Calculated properties

the aqueous cleavage of the Al-O bond of Al(OH)2(H2O)-OAl(OH)2(H2O) (a cluster model of Al2O3) by water, 3 further explicit waters, in pure water, hydrolysis by DLPNO-CCSD(T)/CBS//B3LYP-D4 plus ωB97M-V/SMD solvation (remark: this method missed its lab check; the change with temperature is unreliable; the metal has fewer neighbors than in many solids, so may react far more easily than its film; the metal may hold too few waters; ωB97M-V's barriers on metals are below measured ones; forms with a further bridge, which can be much lower, were left out) => log10 of the Eyring rate constant per bond (s⁻¹) in pure water at 80 °C 6.7, log10 of the Eyring rate constant per bond (s⁻¹) in pure water at 160 °C 6.0
OH⁻-mediated Si–N bond scission in the SiCN model cluster Si(OH)3-N(CH3)2 in water, 3 further explicit waters, etchant at 1 mol/L, associative path by ωB97M-V/C-PCM//B3LYP-D4 (remark: this method missed its lab check; the change with temperature is unreliable; ωB97M-V's Si-N barriers are far below those from measured etch rates) => base-10 logarithm of the per-bond Eyring rate in s⁻¹ at 80 °C and an etchant concentration of 1 mol L⁻¹ 4.8
aqueous cleavage of the Si-O bond of Si(CH3)(OH)2-OSiH3 (a cluster model of a low-k organosilicate) by water (helped by H2PO4⁻), 3 further explicit waters, etchant at 1 mol/L, associative path by LC-ωPBE-D3(BJ)/SMD//B3LYP-D4 (remark: this method missed its lab check; the change with temperature is unreliable) => base-10 logarithm of the per-bond Eyring rate in s⁻¹ at 80 °C and an etchant concentration of 1 mol L⁻¹ -0.4, base-10 logarithm of the per-bond Eyring rate in s⁻¹ at 160 °C and an etchant concentration of 1 mol L⁻¹ 0.2
aqueous Si-Ge scission with F⁻ as the etching species (Si(OH)3-GeH3 cluster for SiGe), 3 further explicit waters, etchant at 1 mol/L, associative path by r2SCAN-D4/SMD//B3LYP-D4 (remark: this method missed its lab check; the change with temperature is unreliable; ωB97M-V's barriers for Ge and SiGe are far above those from measured etch rates) => base-10 logarithm of the per-bond Eyring rate in s⁻¹ at 80 °C and an etchant concentration of 1 mol L⁻¹ 6.6
Ga–O bond cleavage in Ga(OH)2(H2O)-OGa(OH)2(H2O) (a cluster model of Ga2O3) by HF together with H3O⁺ in aqueous solution, 3 further explicit waters, etchant at 1 mol/L, its parts already together, a path on which the metal first binds the new group by LC-ωPBE-D3(BJ)/SMD//B3LYP-D4 (remark: this method missed its lab check; the change with temperature is unreliable; the metal has fewer neighbors than in many solids, so may react far more easily than its film; the metal may hold too few waters; ωB97M-V's barriers on metals are below measured ones; forms with a further bridge, which can be much lower, were left out) => log10 of the reaction rate per bond in 1/s from the Eyring equation at 80 °C with the preassociated etchant complex at 1 M 5.5
H3O⁺-assisted hydrolysis of Y(OH)2(H2O)–OY(OH)2(H2O) (a cluster mimicking Y2O3) at the Y–O bond in water, 3 further explicit waters, etchant at 1 mol/L, hydrolysis by ωB97M-V/C-PCM//B3LYP-D4 (remark: this method missed its lab check; the change with temperature is unreliable; the metal has fewer neighbors than in many solids, so may react far more easily than its film; the metal may hold too few waters; ωB97M-V's barriers on metals are below measured ones; forms with a further bridge, which can be much lower, were left out) => base-10 logarithm of the per-bond Eyring rate in s⁻¹ at 80 °C and an etchant concentration of 1 mol L⁻¹ -1.0, base-10 logarithm of the per-bond Eyring rate in s⁻¹ at 160 °C and an etchant concentration of 1 mol L⁻¹ 1.2
Si(OH)F2-H + CH3CO3H reaction (Si–H oxidation, aqueous), 3 further explicit waters, etchant at 1 mol/L, multistep oxidation by LC-ωPBE-D3(BJ)/SMD//B3LYP-D4 (remark: this method missed its lab check; the change with temperature is unreliable) => base-10 logarithm of the per-bond Eyring rate in s⁻¹ at 80 °C and an etchant concentration of 1 mol L⁻¹ -3.6
aqueous cleavage of the Si-H bond of Si(OSiH3)(SiH3)(OH)-H (a cluster model of silicon with oxygen) by F⁻, 3 further explicit waters, etchant at 1 mol/L, associative path by ωB97M-V/C-PCM//B3LYP-D4 (remark: this method missed its lab check; the change with temperature is unreliable) => base-10 logarithm of the per-bond Eyring rate in s⁻¹ at 80 °C and an etchant concentration of 1 mol L⁻¹ 2.4
Si–N bond-breaking reaction between OH⁻ and a cluster mimicking silicon nitride (Si(OH)3-NHSiF3) under aqueous conditions, 3 further explicit waters, etchant at 1 mol/L, associative path by ωB97M-V/C-PCM//B3LYP-D4 (remark: this method missed its lab check; the change with temperature is unreliable; a lower path may exist; ωB97M-V's Si-N barriers are far below those from measured etch rates) => base-10 logarithm of the per-bond Eyring rate in s⁻¹ at 80 °C and an etchant concentration of 1 mol L⁻¹ 0.3
the aqueous cleavage of the Si-H bond of Si(BH3⁻)(SiH3)(OH)-H (a cluster model of silicon with boron) by HF2⁻, 3 further explicit waters, etchant at 1 mol/L, direct path with no adduct by PBE0-D3(BJ)/SMD//B3LYP-D4 (remark: this method missed its lab check; the change with temperature is unreliable; continuum solvation is poor at so high a charge) => base-10 logarithm of the per-bond Eyring rate in s⁻¹ at 80 °C and an etchant concentration of 1 mol L⁻¹ -3.2
the aqueous oxidation of the Si-Si bond of SiH2(OH)-Si(SiH3)2GeH3 (a cluster model of SiGe) by peracetic acid, 3 further explicit waters, etchant at 1 mol/L, multistep oxidation by r2SCAN-D4/SMD//B3LYP-D4 (remark: this method missed its lab check; the change with temperature is unreliable) => base-10 logarithm of the per-bond Eyring rate in s⁻¹ at 80 °C and an etchant concentration of 1 mol L⁻¹ 0.4
the aqueous cleavage of the Si-O bond of Si(OH)F2-OSi(OH)3 (a cluster model of SiO2) by water, 3 further explicit waters, in pure water, associative path by PBE0-D3(BJ)/SMD//B3LYP-D4 (remark: this method missed its lab check; the change with temperature is unreliable) => log10 of the Eyring rate constant per bond (s⁻¹) in pure water at 80 °C 5.3, log10 of the Eyring rate constant per bond (s⁻¹) in pure water at 160 °C 5.2